We ran r2SCAN on Cu4InP10 (space group R3m) and found that its Fermi-level DOS projected onto Cu 3d orbitals (per eV per Cu atom) is 0.24, its Fermi-level DOS projected onto In 5s orbitals (per eV per In atom) is 0.33, its Fermi-level DOS projected onto In 5p orbitals (per eV per In atom) is 0.36 and its Fermi-level DOS projected onto P 3p orbitals (per eV per P atom) is 0.25. We ran r2SCAN on Ti2MoAu2 (space group Cmmm) and found that its electron occupation of the 3d subshell per titanium atom is 2.8, its EF-referenced center of mass of the occupied Ti 3d partial DOS is -1.88 eV, its electron occupation of the 4d subshell per molybdenum atom is 5.5, its EF-referenced center of mass of the occupied Mo 4d partial DOS is -1.80 eV, its electron occupation of the 5d subshell per gold atom is 9.6 and its EF-referenced center of mass of the occupied Au 5d partial DOS is -4.96 eV.